Ta5Mo (P-3m1); PBEsol; density of states within about 0.2 eV of the Fermi energy 1.113 states/eV per atom; isotropic shear modulus μ (Hill approximation) 70.27 GPa; E<sub>Hill</sub> 190.3 GPa; stiffness matrix element C11 307.2 GPa; stiffness matrix element C12 174.0 GPa; stiffness matrix element C13 172.9 GPa
Ru<sub>3</sub>Pt<sub>3</sub>GeSi<sub>2</sub> (P-62m); HSE03+SOC; density of states within about 0.2 eV of the Fermi energy 0.620 states/eV per atom
Ag4Al3 (Immm), +1% biaxial strain in the (001) plane; r²SCAN+SOC; density of states within about 0.2 eV of the Fermi energy 0.253 states/eV per atom
SnMoW (I4/mmm); PBEsol; density of states within about 0.2 eV of the Fermi energy 0.344 states/eV per atom
Nb3Ir (Pm-3n); r2SCAN; density of states within about 0.2 eV of the Fermi energy 0.565 states/eV per atom
WTa<sub>4</sub> (R-3m), -4.5% strain applied along the [11-20] axis; rev-vdW-DF2; density of states within about 0.2 eV of the Fermi energy 1.046 states/eV per atom; E<sub>strain</sub> 21.56 meV/atom; uniaxial stress (tension positive) -8.592 GPa
BiScS<sub>2</sub> (C2/c), -2.4% strain applied along the [010] axis; LDA; density of states within about 0.2 eV of the Fermi energy 0.134 states/eV per atom; uniaxial stress (tension positive) -2.025 GPa
InHf<sub>2</sub>C MAX phase, at 4 gigapascals; r2SCAN; density of states within about 0.2 eV of the Fermi energy 0.229 states/eV per atom
GaPd<sub>2</sub>Zr (Fm-3m); LDA; density of states within about 0.2 eV of the Fermi energy 0.660 states/eV per atom; mean Fermi speed 3.854 10⁵ m/s
Sc<sub>5</sub>N<sub>4</sub> (R-3m); LDA; density of states within about 0.2 eV of the Fermi energy 0.281 states/eV per atom
NbTaZr<sub>2</sub>Ge<sub>2</sub> (Immm), (001) biaxial strain, ε = -3%; HISS; density of states within about 0.2 eV of the Fermi energy 0.305 states/eV per atom; E<sub>strain</sub> 40.02 meV/atom; average in-plane normal stress (+ tensile, − compressive) -12.24 GPa
Mo<sub>2</sub>V (I4/mmm); LDA; density of states within about 0.2 eV of the Fermi energy 0.531 states/eV per atom; mean Fermi speed 7.018 10⁵ m/s
AlRu<sub>3</sub>W<sub>2</sub> (P4/mmm), in the unit cell of Ti<sub>2</sub>Ru<sub>3</sub>Al; MS2; density of states within about 0.2 eV of the Fermi energy 0.994 states/eV per atom
Hf<sub>2</sub>CSi (P6<sub>3</sub>/mmc); mBEEF; density of states within about 0.2 eV of the Fermi energy 0.300 states/eV per atom
Y3GaN (Pm-3m), +1.6% uniaxial strain along [001], other dimensions held; LDA; density of states within about 0.2 eV of the Fermi energy 0.348 states/eV per atom; E<sub>strain</sub> 3.305 meV/atom; uniaxial stress (tension positive) 3.345 GPa
Mo3Ru2Cu (P4/mmm); LDA; density of states within about 0.2 eV of the Fermi energy 0.966 states/eV per atom
AgAuNi<sub>2</sub> (Fm-3m), in the unit cell of Ni<sub>2</sub>AuSn; r2SCAN; density of states within about 0.2 eV of the Fermi energy 1.178 states/eV per atom; mean Fermi speed 2.410 10⁵ m/s; degree of spin polarisation around E<sub>F</sub> -70.63 %; maximum spin magnetic moment on a single atom 0.469 Bohr magnetons
Hf3Pd2Zn (P4mm); r²SCAN+D3(BJ); density of states within about 0.2 eV of the Fermi energy 0.749 states/eV per atom
Sc<sub>3</sub>SbTe<sub>2</sub> (Immm); OFR2; density of states within about 0.2 eV of the Fermi energy 0.642 states/eV per atom
Ag<sub>3</sub>NiMg<sub>2</sub> (R-3m); revTPSS; density of states within about 0.2 eV of the Fermi energy 0.447 states/eV per atom
BiPb<sub>2</sub>Sr (P4/mmm), (110) biaxial strain, ε = +1.6%; PBEsol (remark: doubtful); density of states within about 0.2 eV of the Fermi energy 0.565 states/eV per atom
Co<sub>2</sub>Ru<sub>2</sub>YLaB<sub>4</sub> (C222), +1.5% strain applied along the [100] axis; r²SCAN+SOC; density of states within about 0.2 eV of the Fermi energy 0.235 states/eV per atom; E<sub>strain</sub> 2.877 meV/atom; uniaxial stress (tension positive) 4.409 GPa
Zr<sub>2</sub>N<sub>2</sub>Te (P6<sub>3</sub>/mmc), (0001) biaxial strain, ε = -2%; LDA; density of states within about 0.2 eV of the Fermi energy 0.124 states/eV per atom
Sn<sub>2</sub>VNb<sub>3</sub> (Amm2), in the unit cell of HfNb<sub>3</sub>Sn<sub>2</sub>; SCAN+rVV10; density of states within about 0.2 eV of the Fermi energy 0.486 states/eV per atom